Simulation summary

monoclinic HfO2 (P21/c), Sn dopant on a Hf site complexed with the Cu interstitial, charge +2, spin 1/2, about C1 symmetry, nucleus: O with 1 Cu at 1.91 Å, 2 Hf at 2.15 to 2.21 Å and 1 Sn at 2.17 Å, 1.91 Å from the atom with the most spin by r2SCAN on HSE06 geometries (remark: in a test radical the isotropic part was over 25% off the all-electron value) -> isotropic hyperfine parameter a for ¹⁷O -35.8 MHz, ¹⁷O dipolar hyperfine coupling T (A∥ = a_iso + 2T) -18.8 MHz
α-Al2O3 (R-3c), Ge on Al's site next to interstitial O, charge 0, spin 1/2, about C1 symmetry, nucleus: O with 1 O at 1.85 Å and 3 Al at 1.85 to 2.01 Å, part of the defect and with the most spin by PBEsol on HSE06 geometries (remark: this charge is never the stable one) -> isotropic hyperfine parameter a for ¹⁷O -43.9 MHz, ¹⁷O dipolar hyperfine coupling T (A∥ = a_iso + 2T) -83.1 MHz, ¹⁷O NQCC -5.72 MHz, site spin magnetisation (Voronoi-cell integration) 0.477 electrons